Ta (tantalum) (space group Im-3m, cubic), Ta-site W impurity at the mixed dislocation (b = 1/2⟨111⟩, character angle 71°), b = 1/2⟨111⟩, ξ ∥ ⟨111⟩, (110) glide plane, defect repeated periodically every 8.5 Å along the line
functional: RPBE on PBEsol geometries
remark: the same calculation in r2SCAN missed its lab check
binding energy to the dislocation (positive = attractive): 0.09 eV

non-crystalline In-Zn oxide of metal composition In:Zn = 1:2, 14 O atoms (those within 4 Å of the defect) at an O vacancy holding one H (charge -1; as H on metal; the missing O was bonded to 4 Zn; nearest metals Zn at 1.6 Å, Zn at 1.6 Å, Zn at 1.8 Å, Zn at 2.1 Å and Zn at 3.3 Å)
functional: r2SCAN
remark: not checked against measurements; a learned potential made the glass; it may ionize in a larger cell; metals trap two of the electrons, and in HSE06 such forms are almost never as stable as charge +1; without the cell's charged background, about 0.2 eV higher per unit of positive charge
average defect-induced change in the initial-state O 1s binding energy of the same atoms: -0.11 eV

In-Ga-Zn oxide (amorphous, 3:2:1 metal atomic ratio), O atom (bonded to 2 In, 1 Ga and 1 Zn at 1.87 to 2.21 Å), melt-quench model no. 3, without defects
functional: r2SCAN
remark: such values missed their lab check; a learned potential made the glass; the sign means little, as η is near 1
oxygen-17 quadrupolar coupling C_Q: -2.83 MHz
EFG asymmetry parameter η: 0.98

Ir (iridium) (space group Fm-3m, cubic), Cu_Ir-N_i pair, supercell of 108 sites, d<sub>pair</sub> = 1.83 Å, no host neighbors in common, CN(N–Ir) = 3
functional: r2SCAN
change in relaxation volume upon pair formation: -1.3 Å3
largest displacement among the host lattice atoms: 0.21 Å
Bader charge on Cu: 0.52 e
nearest Cu–Ir separation: 2.56 Å
distance of the copper atom from its nominal lattice position: 0.24 Å
Bader charge on N: -0.86 e

Co (space group P63/mmc), in shear on (11-20) along [0001], other stresses relaxed
functional: PBEsol
separation of the neighboring cobalt atoms pulled apart most when sheared to 0% strain: 2.440 Å
separation of the neighboring cobalt atoms pulled apart most when sheared to 1.4% strain: 2.454 Å
separation of the neighboring cobalt atoms pulled apart most when sheared to 3.5% strain: 2.477 Å
separation of the neighboring cobalt atoms pulled apart most when sheared to 7% strain: 2.520 Å
separation of the neighboring cobalt atoms pulled apart most when sheared to 10.5% strain: 2.569 Å

NbAl<sub>3</sub> (niobium trialuminide) (space group I4/mmm, tetragonal), D022 structure, uniaxial tension along [100] at a constant hydrostatic pressure of 4 GPa, all other stress components relaxed, stress and strain measured from the hydrostatic state
functional: r2SCAN
remark: past the first instability in r2SCAN
lowest phonon frequency at 15% tensile strain (small-supercell wavevectors, translational modes excluded, negative if imaginary): -1.50 THz

V_O+H near the interface of the HfO<sub>2</sub>/SiO<sub>2</sub>/Si(001) stack (model 2), 0.0 Å deep in Si, interface 1, top SiO<sub>2</sub>/Si(001) interface
functional: HSE06
remark: one site in one model; shallow levels aren't counted
stable charge state q for E<sub>F</sub> = E<sub>V</sub> (Si): 1 e
most stable charge state for a Fermi level at the Si conduction-band edge: -1 e

hexagonal La2O3 (space group P-3m1), Al on La's site next to Hf on La's site, charge -1, C1 symmetry, local vibrational mode: the 4th highest of 4 found about its light atoms, mainly a stretch of O-Al
functional: r2SCAN
normalized kinetic energy distribution (KED) weight in the mode for a neighboring O atom 1.83 Å away from the defect's Al: 0.45
fraction of the mode's kinetic energy localized on the defect's Al atom: 0.35
normalized kinetic energy distribution (KED) weight in the mode for a neighboring O atom 1.79 Å away from the defect's Al: 0.03
normalized kinetic energy distribution (KED) weight in the mode for a neighboring O atom 1.78 Å away from the defect's Al: 0.03
normalized kinetic energy distribution (KED) weight in the mode for a neighboring O atom 1.77 Å away from the defect's Al: 0.03
vibration angle of the defect's Al atom with respect to the c-axis: 2 °

Si(100)-p(2×2) (clean, buckled dimers), Ti atom (bonded to 4 I, and to Si of the surface) of intact adsorbed TiI4, coverage 0.85 × 10¹⁴ cm⁻²
functional: HSE06 ΔSCF on r2SCAN+rVV10 geometries
remark: not checked against measurements; at best metastable, as a reacted form is lower; less sure, as electrons probably drifted into a level that the hole pulls down; about the mean of a spin-split line; less sure for a transition metal in a compound
core-level Ti 2p3/2 binding-energy shift (relative to Ti bonded to 4 I in gaseous titanium tetraiodide): -3.57 eV

rhombohedral lanthanum aluminate, Mo in an interstitial position, optimal growth conditions for doping, Mo at 0 eV on a chemical-potential scale where the pure element is 0
functional: r2SCAN with HSE06 band edges
remark: a lower state may be missing; not checked against measurements
energy of formation for net charge +3 with the electron chemical potential at the VBM: 0.68 eV
energy of formation for net charge +2 with the electron chemical potential at the VBM: 3.16 eV
energy of formation for net charge +1 with the electron chemical potential at the VBM: 6.20 eV
energy of formation for net charge 0 with the electron chemical potential at the VBM: 9.86 eV
energy of formation for net charge -1 with the electron chemical potential at the VBM: 14.44 eV
energy of formation for net charge -2 with the electron chemical potential at the VBM: 19.71 eV

bare AlN(10-10), ordered monolayer of the thiol C6H5F9S (R-SH → RS* + H*, R = 1H,1H,2H,2H-perfluorohexyl, H* on a surface anion), 3.24 molecules per nm², 1 per cell
functional: rev-vdW-DF2
remark: this kind of calculation missed its lab check
d<sub>SAM</sub> (top uncoated-surface atom to top adsorbate atom, excl. H): 8.9 Å

4H-silicon carbide, Si-site Ti paired with Si-site Sc, 4H polytype, charge 0, spin 1/2, on the quasi-cubic site of Si and the quasi-cubic site of Si, about C1 symmetry, nucleus: Sc with 4 C at 2.08 to 2.17 Å, part of the defect, 2.17 Å from the atom with the most spin
functional: HSE06
remark: transition-metal guests' couplings missed their lab check
A(⁴⁵Sc) principal value of smallest magnitude: 30.6 MHz
intermediate-magnitude principal value of the ⁴⁵Sc hyperfine tensor: 33.2 MHz
largest-magnitude principal value of the ⁴⁵Sc hyperfine tensor: 125 MHz
core-polarization contribution to the ⁴⁵Sc isotropic hyperfine coupling constant: -14.6 MHz

iPrOH adsorbed on fluorinated monoclinic HfO2(001), with 7.6 bridging F per nm², coverage 0.95 per nm², intact
functional: r2SCAN+rVV10
remark: not checked against measurements; one of several forms of this termination; the surface is metastable, as it has a lower form
adsorption energy E<sub>ads</sub> (negative = exothermic): -1.66 eV

the first transition state in the aqueous cleavage of the Si-Ge bond of SiH(OH)2-GeH3 (a cluster model of SiGe) by NH2O⁻, 3 further explicit waters, etchant at 1 mol/L, associative path; at this point: Si-O forms
functional: B3LYP-D4/C-PCM
d(Si–Ge) for the bond to the leaving group: 2.395 Å
unsigned wavenumber of the imaginary mode: 120 cm⁻¹
forming Si–O bond distance: 2.326 Å
entering group–reaction centre–leaving group angle: 78 °

Ru (ruthenium) (space group Fm-3m, cubic), stretched equally in all directions within (100), thickness unconstrained
functional: r2SCAN
remark: run without spin, though a magnetic state lies lower at the highest stress
elastic strain energy per atom under a biaxial strain of 0.8%: 2.5 meV/atom
elastic strain energy per atom under a biaxial strain of 2%: 15.9 meV/atom
elastic strain energy per atom under a biaxial strain of 4%: 62.2 meV/atom

melt-quenched amorphous InGaZnO<sub>4</sub> (quench rate 3 K/ps), Ga atom (bonded to 4 O at 1.82 to 1.86 Å) (the 2nd highest in coupling of 3 such), melt-quench model no. 6, without defects
functional: r2SCAN
remark: such values missed their lab check; a learned potential made the glass; the sign means little, as η is near 1
quadrupole interaction constant C_Q of the ⁷¹Ga nucleus: -8.2 MHz
EFG asymmetry parameter η: 0.98

reaction Al(N(CH3)2)* → Al* + N(CH3)2* on Al/Rh-terminated RhAl(110) precovered with 15.8 Al per nm², in-plane cell area 1.01 nm²
functional: RPBE//rev-vdW-DF2
remark: this method puts whole depositions too far uphill; the surface itself rearranges
reaction energy for separately adsorbed reactants and products: 0.36 eV

Si<sub>2</sub>Cl<sub>6</sub>/CoSi(100) (Co/Si termination, acac precoverage 2.6 × 10¹⁴ cm⁻²), 1.56 nm² cell, acac: acetylacetonate
functional: RPBE//rev-vdW-DF2
remark: a rough estimate, and no saddle
E<sub>barrier</sub> for adlayer penetration, from the gas phase: 1.94 eV

interstitial H near the HfO<sub>2</sub>/GaAs(110) interface, 1.7 Å into the amorphous HfO2 from interface 2, the lower (110) face of GaAs against HfO2, bonded to 1 O at charge +1, bonded to 1 Ga + 1 Hf at charge -1
functional: HSE06
remark: one site in one model; the H stays a proton, with its electrons on the stack's own atoms; this method missed its lab check
Fermi contact coupling of 69Ga at the atom carrying the most spin, charge state 0: 1788.0 MHz

Cu(110) (clean surface), adsorbed product of the step MoO2Cl2 → MoO2Cl* + Cl*, coverage 0.93 × 10¹⁴ cm⁻²
functional: r2SCAN on r2SCAN+rVV10 geometries
remark: not fully relaxed in its magnetic state; the product may have lower forms
work function of the adsorbate-covered surface: 4.97 eV

rearranged form of fluorinated wurtzite ZnO(10-10), with F, recoil ejection of F from the surface, kick along the outward normal to the F atom, which has 3 F-Zn bonds to the surface and lies 1.93 Å below the highest atom, 1.34 nm² cell at 0 K, one trajectory after a recoil of 7.238 eV
functional: r2SCAN molecular dynamics
normal kinetic energy of the F atom at 6.35 fs: 6.80 eV
normal kinetic energy of the F atom at 13.07 fs: 5.66 eV
normal kinetic energy of the F atom at 19.28 fs: 4.46 eV
normal kinetic energy of the F atom at 27.92 fs: 3.09 eV
normal kinetic energy of the F atom at 38.43 fs: 1.99 eV
normal kinetic energy of the F atom at 49.03 fs: 1.43 eV

rutile GeO<sub>2</sub> (P42/mnm) with Sb at 2.08% of the Ge positions and a dopant density of 7.5 × 10²⁰ /cm³, periodic charge-neutral doping, pristine r2SCAN lattice constants, SOC not included
functional: r2SCAN
remark: the same calculation in HSE06 missed its lab check
theoretical change in the gap between the host-like VBM and CBM on doping: -0.033 eV

In-Ga-Zn oxide (amorphous, 1:1:4 metal atomic ratio), O atom (bonded to 1 Ga and 2 Zn; 2.84 Å from the defect) at an O vacancy holding one H (charge -1; as H on metal; the missing O was bonded to 1 In, 1 Ga and 2 Zn; nearest metals Ga at 1.9 Å, Zn at 2.1 Å, In at 2.4 Å, Zn at 2.6 Å and In at 3.3 Å)
functional: r2SCAN
remark: not checked against measurements; a learned potential made the glass; it may ionize in a larger cell; metals trap two of the electrons, and in HSE06 such forms are almost never as stable as charge +1; without the cell's charged background, about 0.2 eV higher per unit of positive charge; with the core hole its sign may differ
initial-state oxygen 1s core-electron binding energy minus its mean value in the film without defects: 0.00 eV
change in the atom's initial-state O 1s binding energy on introducing the defect: -0.06 eV

surface reaction CH<sub>3</sub>C(CH<sub>2</sub>)(CH<sub>3</sub>)N_ads → CH<sub>3</sub>C(CH<sub>2</sub>)CH<sub>3</sub>_ads + N_ads on Mo(110) with 23.2 × 10¹⁴ cm⁻² of preadsorbed B, in-plane cell area 1.12 nm²
functional: harmonic transition-state theory on RPBE//rev-vdW-DF2
log10 of the forward rate constant in s⁻¹ at 200 °C: 2.1
log10 of the forward rate constant in s⁻¹ at 300 °C: 4.2
log10 of the forward rate constant in s⁻¹ at 400 °C: 5.6
log₁₀(k_−1/s⁻¹), reverse step, per site with θ = 1 for each reacting adsorbate, T = 300 °C: 2.1

Ta<sub>2</sub>N (ditantalum nitride) (space group P-3m1, trigonal), freestanding 0.71 nm thick membrane with (10-10) surface orientation, made, 8 atomic layers, symmetric Ta termination, as-cut d<sub>12</sub> = 0.89 Å to the subsurface Ta layer, T = 300 K, I ∥ [1-210]
functional: PBEsol on rescaled r2SCAN geometries
remark: not checked against measurements; functionals differ widely on its moments
width-normalized ballistic conductance at ΔE<sub>F</sub> = -0.2 eV: 8.53 G₀/nm
width-normalized ballistic conductance at ΔE<sub>F</sub> = -0.1 eV: 9.05 G₀/nm
width-normalized ballistic conductance at ΔE<sub>F</sub> = +0.1 eV: 6.98 G₀/nm
width-normalized ballistic conductance at ΔE<sub>F</sub> = +0.2 eV: 7.34 G₀/nm

non-crystalline In-Ga oxide of metal composition In:Ga = 2:1, O atom (of those within 4 Å) whose 1s level changes most at an O vacancy holding one H (charge +1)
functional: LAK ΔSCF on r2SCAN geometries
remark: not checked against measurements; a learned potential made the glass; without the cell's charged background, about 0.2 eV higher per unit of positive charge; some sites aren't minima in HSE06; some sites include a lasting rearrangement of the glass
O 1s ⟨ΔE<sub>b</sub>⟩ over 24 sites (zero at the mean O binding energy of the film without defects): 0.15 eV
O 1s BE shift vs. the defect-free film's O mean (lowest of 24 sites): -0.59 eV
highest of 24 site-resolved oxygen 1s binding-energy shifts, with the oxygen mean in the defect-free film taken as zero: 0.69 eV
O 1s core-level shift (CLS) from the mean O 1s binding energy of the defect-free film, averaged over the 5 sites with 2 In and 1 Ga nearest neighbours: -0.07 eV
O 1s core-level shift (CLS) from the mean O 1s binding energy of the defect-free film, averaged over the 3 sites with 2 In and 2 Ga nearest neighbours: 0.37 eV
O 1s core-level shift (CLS) from the mean O 1s binding energy of the defect-free film, averaged over the 8 sites with 3 In and 1 Ga nearest neighbours: 0.34 eV

molybdenum interstitial in amorphous GeSe, defect charge +4, E<sub>F</sub> at mid-gap, mean over cells (lowest-energy site in each)
functional: r2SCAN+rVV10 on r2SCAN geometries
remark: not checked against measurements; a learned potential made the glass; charge or spin leaves the guest in some cells
solution energy relative to bulk Mo: 1.84 eV
insertion energy relative to an isolated Mo atom: -4.14 eV

Al<sub>3</sub>GaP<sub>4</sub> (space group P-43m, cubic), Al-site Cd, chemically ordered alloy
functional: r2SCAN with HSE06 band edges
remark: not converged with the cell's size; this method missed its lab check
(0/-) defect level above the top of the valence band: 0.32 eV
(0/-) defect level below the bottom of the conduction band: 1.99 eV

RhCp(CO)2 adsorbed on Rh(211) precovered with 7.3 CO per nm², in-plane cell area 1.78 nm²
functional: r2SCAN+rVV10//rev-vdW-DF2
remark: the same calculation in rev-vdW-DF2 missed its lab check on clean surfaces; the slab's lower magnetic state isn't used
E<sub>ads</sub> (negative if bound): -4.11 eV

non-crystalline In-Ga oxide of metal composition In:Ga = 1:5, O atom (neighbours Ga at 1.92 Å (which has 5 O), Ga at 1.94 Å (5 O), In at 2.11 Å (5 O), Ga at 2.18 Å (5 O); 2.43 Å from the defect) at an O vacancy holding two H (charge 0; as two H on metals; the missing O was bonded to 1 In and 2 Ga; nearest metals Ga at 2.0 Å, In at 2.0 Å, Ga at 2.4 Å, Ga at 3.0 Å and Ga at 3.2 Å)
functional: r2SCAN
remark: such values missed their lab check; a learned potential made the glass
oxygen-17 quadrupolar coupling C_Q: -2.31 MHz
EFG asymmetry parameter η: 0.85

a free-standing (-111) film of 6 cation layers cut from monoclinic (P21/c) ZrO2, with 2 H2O taken up on each face, doped with 1 Sr for Zr and 1 O vacancy per 44 Å² cell, dopants in the outermost cation layer
functional: r2SCAN on r2SCAN+rVV10 geometries
remark: not checked against measurements; includes a lasting rearrangement of the host; sensitive to the arrangement of H
change in vacuum-level offset upon doping (face nearer the dopants minus far face): -0.85 eV

isolated slab with 6 metal-atom layers built from bulk ferroelectric Pca21 Hf<sub>0.5</sub>Zr<sub>0.5</sub>O<sub>2</sub> in the (010) orientation, polar along c, Hf and Zr ordered in alternate layers, after adsorption of 2 H<sub>2</sub>O on each face of the 27 Å² cell
functional: HSE06 on r2SCAN+rVV10 geometries
remark: not checked against measurements; sensitive to the arrangement of H; the k-mesh can miss a band edge
average bulk-based EA of the two surfaces: 2.30 eV